Computed values

- near-interface V_O plus Cl for Al₂O₃ on As-terminated In₀.₅Ga₀.₅As(001), 1.0 Å into the amorphous Al2O3 from interface 1, the upper As-terminated (001) face of In0.5Ga0.5As against Al2O3: r²SCAN (remark: one site in one model; one charge is only metastable; the glass itself may hold the carrier; the same calculation in HSE06 missed its lab check) trap energy E_T − E_V for the +1/0 transition, with respect to the In₀.₅Ga₀.₅As valence band 0.62 eV